First-principles data

Q: What does r2SCAN+U give for the (001) surface of Ba4Sr4PbFe4Hf2O16Br6 (P2/m)?
A: The surface energy is 0.04 J/m².

Q: What does DFT-r2SCAN give for a (100)-oriented tetragonal BeSiS₃ surface (P4₂/mcm) (remark: may be polar)?
A: The surface energy is 0.86 J/m².

Task: estimate the DFT-r2SCAN result for a (101̄3)-oriented hexagonal Nb₃VB₈ surface (P6/mmm).
Answer: surface energy 2.34 J/m²

Q: What does DFT-r2SCAN give for the (001) face of coesite (silica) (C2/c) (remark: may be polar)?
A: The surface energy is 2.22 J/m².
In experiments on SiO2 (phase not stated), the mean surface energy is 0.307 J/m² (silica).

Task: estimate the DFT-r2SCAN result for the (100) surface of Gd2Ge2O7 (P1) (remark: perhaps lowered by a distortion).
Answer: surface energy 1.03 J/m²

Task: estimate the DFT-PBEsol result for a (001)-oriented tetragonal HfPd₂Ag₃ surface (P4/mmm).
Answer: surface energy 1.27 J/m²

Task: estimate the DFT-r2SCAN result for a (101̄0)-oriented rhombohedral LuBi₃O₆ surface (R3̄) (remark: perhaps lowered by a distortion).
Answer: surface energy 0.39 J/m²

Task: estimate the r2SCAN+rVV10 result for a (130)-oriented orthorhombic Ga₂TeSe₂ surface (Imm2).
Answer: surface energy 0.35 J/m²

Task: estimate the DFT-r2SCAN result for a (101)-oriented tetragonal Mg₂SnGeSb₄ surface (I4̄).
Answer: surface energy 0.56 J/m²

Q: What does DFT-r2SCAN give for the (120) face of triclinic vanadium pentasulfide (V₂S₅) (P1) (remark: perhaps lowered by a distortion)?
A: The surface energy is 0.27 J/m².

Q: What does r2SCAN+U give for a (110)-oriented triclinic Gd₃CuO₆ surface (P1̄)?
A: The surface energy is 1.08 J/m².

Task: estimate the DFT-PBEsol result for a (111)-oriented monoclinic ZnZr₄N₆ surface (C2/m).
Answer: surface energy 1.29 J/m²